Computed values

Task: estimate the learned potential, on a structure that it relaxed and DFT didn't result for the (10-11) surface of RhTe (space group P63/mmc) (slab: large).
Answer: adsorption energy of O by a learned potential, on a structure that it relaxed and DFT didn't 2.21 eV, adsorption energy of OH by a learned potential, on a structure that it relaxed and DFT didn't 1.06 eV and adsorption energy of O less that of OH by a learned potential, on a structure that it relaxed and DFT didn't 1.15 eV

Task: estimate the learned potential, on a structure that it relaxed and DFT didn't result for a (110)-oriented tetragonal Hg₂Ru₆Ta₁₁ surface (space group I4/mmm).
Answer: adsorption energy of O by a learned potential, on a structure that it relaxed and DFT didn't -2.69 eV

Task: estimate the learned potential, on a structure that it relaxed and DFT didn't result for a (0001)-oriented rhombohedral Pt₃Ge surface (space group R3̄) (slab: large).
Answer: adsorption energy of O by a learned potential, on a structure that it relaxed and DFT didn't 1.53 eV, adsorption energy of OH by a learned potential, on a structure that it relaxed and DFT didn't -0.01 eV and adsorption energy of O less that of OH by a learned potential, on a structure that it relaxed and DFT didn't 1.54 eV

Task: estimate the learned potential, on a structure that it relaxed and DFT didn't result for a (110)-oriented C1b NiMnSb surface.
Answer: adsorption energy of O by a learned potential, on a structure that it relaxed and DFT didn't -0.15 eV

Task: estimate the learned potential, on a structure that it relaxed and DFT didn't result for the (10-14) surface of Sc2GeTe (space group R-3m) (slab: large).
Answer: adsorption energy of O by a learned potential, on a structure that it relaxed and DFT didn't -0.92 eV

Task: estimate the learned potential, on a structure that it relaxed and DFT didn't result for a (0001)-oriented rhombohedral Pt₃Co₄Mn surface (space group R3̄m) (slab: large).
Answer: adsorption energy of O by a learned potential, on a structure that it relaxed and DFT didn't 1.57 eV

Q: What does learned potential, on a structure that it relaxed and DFT didn't give for a (001)-oriented tetragonal In₃AgPdRh₄Mn₃ surface (space group P4/nmm) (slab: large)?
A: The adsorption energy of O by a learned potential, on a structure that it relaxed and DFT didn't is 0.22 eV, the adsorption energy of CO by a learned potential, on a structure that it relaxed and DFT didn't is -0.44 eV and the adsorption energy of O less that of CO by a learned potential, on a structure that it relaxed and DFT didn't is 0.66 eV.

Task: estimate the learned potential, on a structure that it relaxed and DFT didn't result for the (0001) surface of Ni43Au14Al2 (space group P-3) (slab: large).
Answer: adsorption energy of O by a learned potential, on a structure that it relaxed and DFT didn't 3.15 eV, adsorption energy of OOH by a learned potential, on a structure that it relaxed and DFT didn't 4.83 eV and adsorption energy of O less that of OOH by a learned potential, on a structure that it relaxed and DFT didn't -1.69 eV